{"compound": "Zr2FeIn", "space_group": "P4/mmm", "system": "(110) surface, 8.9 Å film", "method": "MACE-MPA-0 (machine-learned potential)", "surface energy [J m-2]": 1.4}
{"compound": "intermetallic PtPd3Bi8", "space_group": "R-3", "system": "(0001) face, 11.7 Å slab", "method": "GGA-PBEsol", "surface energy [J m-2]": 0.8}
{"compound": "ζ-V4C3", "system": "(11-20) face, 5.8 Å slab", "method": "N12", "remark": "doubtful: it includes the strain energy of another functional's geometry", "surface energy [J m-2]": 3.4}
{"compound": "intermetallic Ti2Ni", "space_group": "I4/mmm", "system": "(101) face, 14.2 Å slab", "method": "MACE-MPA-0 (machine-learned potential)", "surface energy [J m-2]": 2.2}
{"compound": "Ru2LaSiAs", "space_group": "I4mm", "system": "(100) face, 10.5 Å slab", "method": "r²SCAN", "surface energy [J m-2]": 1.8}
{"compound": "ScZn2", "space_group": "P63/mmc", "system": "(10-10) surface, 4.5 Å film", "method": "vdW-DF-C09", "remark": "doubtful: it includes the strain energy of another functional's geometry", "surface energy [J m-2]": 1.9}
{"compound": "PdLaGe2Si", "space_group": "I4mm", "system": "(100) face, 8.9 Å slab", "method": "HSE12s", "remark": "doubtful: it includes the strain energy of another functional's geometry", "surface energy [J m-2]": 0.9}
{"compound": "MgLa2MnO6", "space_group": "R-3", "system": "(11-20) surface, 11.0 Å film", "method": "GGA-PBEsol", "surface energy [J m-2]": 1.2}
{"compound": "intermetallic MgLa2Y", "space_group": "I-4m2", "system": "(100) face, 9.9 Å slab", "method": "r²SCAN", "surface energy [J m-2]": 0.8}
{"compound": "hafnium vanadium nitride Hf4VN4", "space_group": "I4/m", "system": "(100) face, 3.4 Å slab", "method": "HSE", "remark": "doubtful: it includes the strain energy of another functional's geometry", "surface energy [J m-2]": 1.8}
{"compound": "intermetallic Fe2Pd3Au", "space_group": "P4/mmm", "system": "(110) face, 5.8 Å slab", "method": "EAM (force field)", "surface energy [J m-2]": 1.6}
{"compound": "intermetallic BaCaIrGa", "space_group": "R3m", "system": "(11-20) face, 6.5 Å slab", "method": "HSE", "remark": "doubtful: it includes the strain energy of another functional's geometry", "surface energy [J m-2]": 0.7}